First-principles data

Cs2PtSe4 in C2/m by r²SCAN+rVV10 → mass that the first step takes up as O2 3.1 %
RbGa$_{3}$S$_{5}$ in P2$_{1}$ by r2SCAN → mass that the first step takes up as O2 22.9 %